Computed values

| Compound | Space group | Theory | Formation energy relative to the convex hull [meV/atom] | Theoretical density [g cm⁻³] |
|---|---|---|---|---|
| MnAsO4 | Pnc2 | r²SCAN+U | 93 | 5.60 |